Computed values

crystal & case & theory & remark & log10 of net reaction events per site per second at 150 °C, disregarding competing reactions & log10 of net reaction events per site per second at 250 °C, disregarding competing reactions & log10 of net reaction events per site per second at 350 °C, disregarding competing reactions & log10 of net reaction events per site per second at 450 °C, disregarding competing reactions \\
\hline
methylated a-SiO$_{2}$ (SiOCH model) with 2.8 Si-CH$_{3}$ and 1.4 OH per nm² & reaction hexyne → C6H10(CH3)* (in which the surface's Si-C bond parts, with what it took from the surface in brackets; hexyne = 3-hexyne), 10 Pa gas pressure, 1.45 nm² cell & transition-state theory on optB88-vdW//r²SCAN+rVV10 & r2SCAN+rVV10 missed its lab check on sticking probabilities; one patch of a glass that a learned potential made; the slab may have a lower form; with estimated vibrations & -33.3 & -27.1 & -22.9 & -19.8 \\